Simulation summary

1. Br1 Cs1 F1 (space group I4/mmm): r2SCAN+rVV10 shear modulus 9 GPa, modulus of elasticity in tension 23 GPa
2. H1 Hf4 Sb2 (space group I4mm): r²SCAN shear modulus 27 GPa, modulus of elasticity in tension 76 GPa
3. O2 Te1 (space group P2_1/c): r2SCAN+rVV10 shear modulus 20 GPa, modulus of elasticity in tension 50 GPa; vs measured: O2 Te1 (amorphous): Young's modulus = 50.7 GPa (298 K, ultrasonic); O2 Te1 (tetragonal, P41212): shear modulus = 20.15 GPa (298 K, Hill average from single-crystal constants, ultrasonic pulse)
4. B2 Be1 (space group F-43m): GGA-PBE shear modulus 217 GPa, modulus of elasticity in tension 488 GPa; vs measured: B2 Be1 (P6/mmm): shear modulus = 154 GPa (ceramic, contains a small amount of Be2B, sample density 2.25 g/cm3)
5. La3Tl (space group Pm-3m): r²SCAN shear modulus 22 GPa, modulus of elasticity in tension 55 GPa
6. As1 Mn2 V1 (space group Fm-3m): GGA-PBE shear modulus 94 GPa, modulus of elasticity in tension 248 GPa
7. LuScNi2 (space group Fm-3m): r²SCAN shear modulus 44 GPa, modulus of elasticity in tension 117 GPa
8. TiTaV2C4 (space group I4/mmm): r²SCAN shear modulus 221 GPa, modulus of elasticity in tension 534 GPa